Computed values

* RhCr2N [P-6m2]: r2SCAN plasma frequency 3.48 eV, rms Fermi velocity 2.79 ×10⁵ m/s, resistivity times mean free path 12.9 ×10⁻¹⁶ Ω m², lowest plasma frequency 2.68 eV, highest plasma frequency 3.82 eV, resistivity times mean free path along best axis 11.9 ×10⁻¹⁶ Ω m²
* Fr2NaMoCl6 [Fm-3m]: r2SCAN+U+rVV10 shifted to the HSE06 gap refractive index at long wavelengths 1.82, electronic permittivity 3.32, refractive index at 589 nm 1.86, Abbe number 31, onset of direct absorption at 1 per μm 4.53 eV, computed onset above band gap 0.93 eV